DFT results

formula & system & functional & remark & EB(Ge 3d5/2) (adsorbate-free surface E_vac = 0, calibrated to one experimental line) [eV] & germanium 3d5/2 core-electron binding energy shift (ΔCEBE) from the same level in the substrate [eV] & final-state (screening) contribution to the Ge 3d5/2 binding energy shift from the substrate line [eV] \\
\hline
pristine p(2×2)-reconstructed Ge(100) with buckled dimers & surface Ge atom (bonded to 4 Ge, and to W of the adsorbate; 1.9 Å below the adsorbate-free surface's top heavy atom) beside the adsorbed product of the step WF5* → WF4* + F* (earlier: WF6 dissociates at its bond to F), coverage 0.78 per nm² & r²SCAN ΔSCF on r²SCAN+rVV10 geometries & its lab check passed, but had no case like this; a 3p hole stands in for the 3d one; the product may have lower forms; less sure, as electrons probably drifted into a level that the hole pulls down & 33.60 & -0.20 & 0.01 \\